First-principles data

We ran r2SCAN+rVV10//rev-vdW-DF2 on the reaction CH3Cl* → CH3* + Cl* on Mo(321) (remark: not checked against measurements) and found that its ΔrE for separately adsorbed species is -3.02 eV.

When the gas-phase reaction VMe4 → VMe3 + Me is calculated with PBE0-D3(BJ), the bond strength as the dissociation enthalpy at T = 298 K is 212.8 kJ/mol and the entropy of reaction at 298 K and 1 bar is 162 J/(mol K).

We ran transition-state theory on r2SCAN+rVV10 (no better than guessing on published processes) on the initial uptake of tetrakis(dimethylamido)hafnium after the inhibitor hexamethyldisilazane (100 Pa; a layer with a one-molecule gap in each cell wherever it stays) on bare Ru(0001) versus amorphous HfO2 with 6.7 OH per nm² (precursor at 10 Pa) (remark: this method missed its lab check on sticking probabilities; first steps on ideal surfaces, not a film's selectivity; one patch of a glass that a learned potential made; this approach missed its lab check on selectivity) and found that its log10 of the Ru(0001)/HfO2 uptake rate ratio at 150 °C is 0.0, its log10 of the Ru(0001)/HfO2 uptake rate ratio at 250 °C is 0.0 and its log10 of the Ru(0001)/HfO2 uptake rate ratio at 350 °C is 0.0.

We ran RPBE//r2SCAN+rVV10 on the etch step (*Ge)3GeF + HF(g) + H2O(g) → (*Ge)2GeF2 + *GeH + H2O(g) (HF breaking the Ge-Ge back bond, with H2O as the proton's relay) on slab of Ge(111) whose top-layer atoms are each capped with one H (A_cell = 1.25 nm²) (remark: r2SCAN+rVV10 missed its lab check on barriers) and found that its E(TS) − E(adsorbed reactants) is 2.59 eV, its E(TS) − E(separated reactants) is 2.15 eV and its activation energy of the reverse reaction starting from the adsorbed products is 1.44 eV.

When an O atom (bonded to 1 In, 1 Ga and 1 Zn; to 1 In, 1 Ga and 2 Zn without the defect; 3.62 Å from the defect) at interstitial H (charge -1; as a hydroxyl; nearest metals Ga at 2.3 Å, Zn at 2.4 Å, Zn at 2.5 Å, Zn at 2.5 Å and In at 3.1 Å) in amorphous phase of In-Ga-Zn-O with 1:1:2 cation stoichiometry is calculated with LAK on r2SCAN geometries (remark: such values missed their lab check; a learned potential made the glass; it may ionize in a larger cell; metals trap two of the electrons, and in HSE06 such forms are almost never as stable as charge +1), the ¹⁷O quadrupolar coupling constant C_Q is 4.17 MHz.

When the reaction O-H* + SiH3Cl → O-SiH3* + HCl on amorphous Al2O3 film surface with an areal OH density of 7.2/nm² (in-plane cell area 1.11 nm²) is calculated with HSE06-D3(BJ)//r2SCAN+rVV10 (remark: not checked against measurements; one patch of a glass that a learned potential made; other bonds change too; the slab has a lower form), the ΔE, separated reactants → adsorbed products is -0.75 eV, the overall reaction energy, separated reactants to separated products is -0.49 eV and the gaseous product desorption energy is 0.26 eV.

When the etch step (*O)(*Si)(*SiH)SiH + F2(g) → (*O)(*Si)SiHF + *SiHF (F2 breaking the Si-Si dimer bond; O inserted in one of its back bonds) on Si(100)-(2×1):H with one H on each dimer atom (1.18 nm² slab cell) is calculated with r2SCAN+rVV10, the ZPE correction to the reaction energy (separated reactants → product) is 0.09 eV.

When the gas-phase dissociative electron attachment e⁻ + MgH(NHMe) → MgH⁻ + NHMe is calculated with ωB97M-V//ωB97X-D3(BJ) (remark: not checked against measurements), the thermochemical reaction threshold ΔE(0 K) is 2.41 eV.

We ran r2SCAN+rVV10 on the reaction O-H* + O-SiH2(NEt2)* → (O)2SiH2* + HNEt2 (later ligand exchange; following O-H* + SiH2(NEt2)2 → O-SiH2(NEt2)* + HNEt2; the grafted Si is bonded to one O of the surface) on amorphous SiO2 with 4.1 OH per nm² (1.45 nm² cell) (remark: one patch of a glass that a learned potential made) and found that its d(H–N) at the TS (bond formed) is 1.07 Å, its d(Si–O) at the TS (bond formed) is 2.52 Å, its transition-state interatomic distance of the O–H bond broken in the reaction is 1.54 Å, its transition-state interatomic distance of the Si–N bond broken in the reaction is 1.84 Å and its lower bound on the TS imaginary frequency is 130 cm^-1.

We ran HSE06 on interstitial H in amorphous In-Ga oxide (In:Ga = 1:2) (180-atom sample no. 4) (remark: a learned potential made the glass; the activation energy is too high, to judge by measurements) and found that its long-range Em from the lowest-energy site in the +1 charge state is 1.59 eV.

We ran DLPNO-CCSD(T)/CBS//B3LYP-D4 plus ωB97M-V/SMD solvation with no outer waters and a literature proton hydration energy on the aqueous [Sn(OH)3(H2O)3]⁺/[Sn(OH)3]⁻ redox couple (2 e⁻, 3 H2O released on reduction) (remark: the same calculation in ωB97M-V/SMD missed its lab check; the method's mean absolute error on like measurements is 0.29 V) and found that its standard electrode potential relative to the standard hydrogen electrode (SHE) is 0.03 V.

When the gas-phase dissociation tBuCl → CH3CClCH3 + CH3 (parent molecule: tert-butyl chloride) is calculated with r2SCAN-D4//ωB97X-D3(BJ) (remark: not checked against measurements), the dissociation energy at 0 K is 3.25 eV.

We ran scalar-relativistic r2SCAN on an isolated pair of neutral Br atoms (lowest electronic state found, spin-unrestricted) and found that its expectation value of the S² operator with the atoms 0.7 Å apart is 0.00, its expectation value of the S² operator with the atoms 0.8 Å apart is 0.00, its expectation value of the S² operator with the atoms 0.9 Å apart is 0.00, its expectation value of the S² operator with the atoms 1 Å apart is 0.00, its expectation value of the S² operator with the atoms 1.1 Å apart is 0.00 and its expectation value of the S² operator with the atoms 1.2 Å apart is 0.00.

We ran r2SCAN ΔSCF on an In atom (with a share of the trapped electrons; neighbours O at 2.27, 2.27, 2.29 and 2.40 Å; nearest metal Zn at 2.68 Å; 1.6 Å from the defect) at an O vacancy (charge 0; the missing O was bonded to 1 In and 3 Zn; nearest metals Zn at 1.6 Å, In at 1.6 Å, Zn at 2.3 Å, Zn at 3.0 Å and Zn at 3.1 Å) in reduced-density amorphous InGaZnO4 (ρ = 4.75 g cm⁻³) (remark: not checked against measurements; a learned potential made the glass; includes a lasting rearrangement of the glass) and found that its ΔBE(In 3d) relative to the In mean in the defect-free film is -0.17 eV.

When the second intermediate in the aqueous cleavage of the Si-Ge bond of Si(GeH3)(OH)2-GeH3 (a cluster model of SiGe) by HO2⁻ (keeping its O-O bond) (3 further explicit waters, etchant at 1 mol/L, associative path; at this point: with the bond broken and a new group on the center) is calculated with B3LYP-D4/C-PCM, the Si(central)–Ge(leaving) bond length is 4.647 Å.

When the product adduct of the vapor-phase abstraction step NbBr5 + SiCl3 → NbBr4 + SiBrCl3 (S = 1/2) is calculated with ωB97X-D3(BJ), the niobium–bromine distance for the bond that the reaction cleaves is 2.93 Å, the Nb-Br Mayer bond order (bond broken by the reaction) is 0.30, the distance between the Si and Br atoms that become bonded in the reaction is 2.21 Å and the MBO(Si–Br) for the bond formed during the reaction is 1.09.

We ran RPBE//r2SCAN+rVV10 on the ligand transfer F* + SiHCl(CH3)2 → Cl* + SiHF(CH3)2, which hands Cl to a top Al atom (originally bonded to 4 F and 2 O) on amorphous AlOF (1.39 nm² slab cell) (remark: not checked against measurements; one site of one small amorphous model; the starting site has a lower form) and found that its adsorption energy before reaction (negative if bound) is -0.03 eV, its overall reaction energy, separated reactants to separated products is 0.10 eV, its energy of reaction from the isolated reactants to the adsorbed products, without desorption is -0.19 eV and its energy change on desorption of the gaseous product is 0.29 eV.

We ran LC-ωPBE-D3(BJ)/SMD//B3LYP-D4 on the conversion of H2O and Si(SiH3)3(OSiH3) to Si(OH)(SiH3)2(OSiH3) and SiH4 in an aqueous medium (solutes in molecular (undissociated) form, 1 M in pure water, implicit solvation only) (remark: checked against only a few measurements) and found that its free-energy change ΔG from reactants to products at 25 °C is -84.1 kJ/mol.

When H2O adsorbed on a full inhibitor layer of aniline (bound by aniline + OH* → C6H6N* + H2O; 4.2 per nm²) on amorphous HfO2 film surface with an areal OH density of 6.7/nm² (in-plane cell area 1.19 nm²) is calculated with r2SCAN+rVV10 (remark: one patch of a glass that a learned potential made), the shortest distance from the molecule's O to the surface's Hf is 2.32 Å and the adsorbate net charge from Bader analysis is -0.01 e.

When the Ne–I pair (neutral atoms, isolated) (lowest potential curve found, separated-atom asymptote set to zero) is calculated with scalar-relativistic LDA (remark: not checked against measurements), the interaction energy at a separation of 0.5 Å is 1023.6 eV, the interaction energy at a separation of 0.6 Å is 589.7 eV, the interaction energy at a separation of 0.7 Å is 364.1 eV, the interaction energy at a separation of 0.8 Å is 229.9 eV, the interaction energy at a separation of 0.9 Å is 143.1 eV and the interaction energy at a separation of 1 Å is 88.92 eV.

When the fcc Rh(111) / 1 atomic plane of hcp Ti(0001) / fcc Rh(111) junction (layers given from bottom to top, coincidence supercell of 16:13:16 surface cells, strain ≤ 1%, close-packed directions rotated by 14° then 14° from one crystal to the next, leads in twin orientation) is calculated with r2SCAN + Landauer transport (remark: this method missed its lab check on sharp joins of pure metals; an idealized interface), the Sharvin-corrected specific resistance is 0.855 fΩ m², the ⟨R⟩, average electron reflection probability is 65.5 % and the Landauer conductance divided by cross-sectional area is 0.7665 ×10¹⁵ S/m².

When an O atom (bonded to 2 In and 1 Zn; to 2 In and 2 Zn without the defect; 2.73 Å from the defect) at an O vacancy holding one H (charge -1; as H on metal; the missing O was bonded to 2 In and 2 Zn; nearest metals In at 1.6 Å, In at 1.9 Å, In at 2.5 Å, Zn at 2.5 Å and Zn at 2.8 Å) in amorphous phase of In-Ga-Zn-O with 5:1:6 cation stoichiometry is calculated with r2SCAN (remark: such values missed their lab check; a learned potential made the glass; it may ionize in a larger cell; metals trap two of the electrons, and in HSE06 such forms are almost never as stable as charge +1; includes a lasting rearrangement of the glass), the ¹⁷O quadrupolar coupling constant C_Q is 2.52 MHz and the electric field gradient asymmetry parameter is 0.40.

When an O atom (in C7H5O2Ru; bonded to C, and to Ru of the surface; one of 2 alike) of reacted RuCpEt(CO)2 (split into C7H5O2Ru (on Ru) and C2H5 (on Ru)) on Ru(0001), with a quarter layer of O in hcp hollows (2×2) (coverage 0.99 per nm²) is calculated with r2SCAN ΔSCF on r2SCAN+rVV10 geometries (remark: its lab check passed, but had no case like this; other products may be lower), the O 1s binding energy (referenced to the Fermi level, calibrated to one measured line) is 531.13 eV.

We ran PBEsol on a 4-atom Ir cluster on Rh(111) (lowest flat-lying form) and found that its closest Ir···Ir contact within the cluster is 2.40 Å, its d_min(Rh_surf) is 2.46 Å, its cluster net charge from Bader analysis is -0.18 e, its Hirshfeld-partitioned net spin moment on the supported cluster is 0.0 Bohr magnetons and its cluster–support adhesion energy, E_adh (gas-phase cluster fixed in the adsorbed geometry as reference, positive for binding) is 11.71 eV.